Y5Si3B (P63/mcm) | GGA-PBE | lowest zone-center optical phonon frequency (negative if imaginary) -34.16 1/cm
stannite ZnCu2GeTe4, biaxial ε_∥ = -1%, (100) plane | PBE+D3(BJ) | V/N 27.1 Å3/atom